First-principles data

According to PBEsol on rescaled r²SCAN geometries, a free-standing 0.41 nm thick (100) film of cubic metallic silver (Fm-3m, no. 225) (number of atomic layers: 2, T: 300 K, transport axis: [001]) (remark: not checked against measurements) has a ballistic conductance per width (Fermi level shifted by -0.2 eV) of 5.18 G₀/nm, a ballistic conductance per width (Fermi level shifted by -0.1 eV) of 5.30 G₀/nm, a ballistic conductance per width (Fermi level shifted by +0.1 eV) of 5.50 G₀/nm and a ballistic conductance per width (Fermi level shifted by +0.2 eV) of 5.60 G₀/nm.
According to DFT-r2SCAN, off-center Cl on Os's site in cubic osmium monosilicide (Pm-3m, no. 221) (remark: not checked against measurements) has a formation energy relative to that of Cl's most stable site (extreme Os-rich limit, where a native defect costs no energy) of 1.52 eV, a formation energy relative to that of Cl's most stable site (extreme Si-rich limit, where a native defect costs no energy) of 0.00 eV and a formation energy relative to that of Cl's most stable site (chemical potentials midway between their two extremes) of 0.00 eV.
At the DFT (LDA) level, polar orthorhombic (Pca21) Hf0.5Zr0.5O2 with La on 3.12% of the cation sites and F on 1.56% of the anion sites (zero stress, one Zr16Hf15LaO63F special quasirandom structure (SQS)) shows a mean static permittivity (at fixed strain) of 23.2, a static permittivity along the long axis a (at fixed strain) of 20.3, a static permittivity along b (at fixed strain) of 25.3 and a static permittivity along the polar axis c (at fixed strain) of 23.8.
At the r²SCAN + Boltzmann transport with a constant mean free path level, tetragonal SrNiSi3 (I4mm, no. 107) (cell and coordinates from the r²SCAN meta-GGA) (remark: this method missed its lab check; the bands' parts of the mean Hall coefficient nearly cancel, so unequal scattering could change even its sign) shows an ordinary weak-field Hall coefficient at 295 K (negative if electron-like) (field along a) of 0.585 ×10⁻¹⁰ m³/C, an ordinary weak-field Hall coefficient at 295 K (negative if electron-like) (field along c) of 2.19 ×10⁻¹⁰ m³/C and an ordinary weak-field Hall coefficient at 295 K (negative if electron-like) (averaged over directions) of 1.12 ×10⁻¹⁰ m³/C.
At the RPBE//rev-vdW-DF2 level, the reaction SiH* → H* + Si* on Sc/Si-terminated ScSi(010) (axes c < a < b) (remark: not checked against measurements; the program warned about an electronic state) shows a reaction energy (each species adsorbed separately) of -0.25 eV.
At the r²SCAN on r²SCAN+rVV10 geometries level, intact adsorbed CoCp(CO)2 on Mo(110)-(2×1) with 0.5 ML of O in threefold hollow sites (at a coverage of 0.89/nm²) shows a work function with the adsorbate of 4.32 eV.
At the PBE0-D3(BJ)/SMD//B3LYP-D4 with no outer waters and a literature proton hydration energy level, the aqueous half-reaction [SnF(OH)3(H2O)2] + 2 e⁻ ⇌ [SnF(OH)3]²⁻ + 2 H2O (remark: the same calculation in ωB97M-V/SMD missed its lab check; the method's mean absolute error on like measurements is 0.38 V) shows a standard reduction potential vs SHE of -0.59 V.
At the r²SCAN ΔSCF on r²SCAN+rVV10 geometries level, an O atom (in a molecule with no bond to the surface; bonded to H and O; accepting an H bond from O, donating an H bond to O; one of 2 alike) of intact adsorbed H2O2 on amorphous Al2O3 with a surface OH density of 7.2 nm⁻² (at a coverage of 0.90/nm²) (remark: one small patch, and a learned potential made the glass; the surface is metastable, as it has a lower form; less sure, as electrons probably drifted into a level that the hole pulls down) shows a core-level O 1s binding energy (from the vacuum level of the adsorbate-free surface, calibrated to one measured line) of 538.59 eV, a core-level O 1s binding-energy shift (relative to the substrate's own line) of 2.56 eV and a final-state (screening) part of the O 1s shift (relative to the substrate's own line) of 0.50 eV.
According to r²SCAN-D4//ωB97X-D3(BJ), gaseous TeI2 (name: tellurium diiodide) (remark: not checked against measurements; probably a little low, as the bonds to iodine come out too short) has a vertical electron affinity of 1.41 eV and an anion vertical detachment energy of 3.16 eV.
At the r²SCAN+rVV10//rev-vdW-DF2 level, the orthorhombic rhodium monosilicide(110) surface (Pnma, no. 62) (outer planes as cut: Si/Rh2/Si/Si at depths of 0.0/0.5/1.0/1.4 Å, axes: 5.6 × 3.1 × 6.4 Å) (remark: not checked against measurements) shows a surface energy of 2.41 J/m2.
According to DFT-r2SCAN, wurtzite GaN with Mg on 25% of the cation sites and Hf on 25% of the cation sites (stress-free, one quasi-random Ga24Mg12Hf12N48 cell) (remark: not checked against measurements) has a longitudinal sound speed along c at open circuit of 5.86 km/s.
According to r²SCAN+rVV10, O2 on the wurtzite ZnO(10-10) facet, hydroxylated with 3.0 terminal and 3.0 bridging OH per nm² and carrying 3.0 H2O per nm² (molecularly adsorbed at 0.75 per nm²) (remark: not checked against measurements) has an adsorption energy (negative if bound) of -0.19 eV.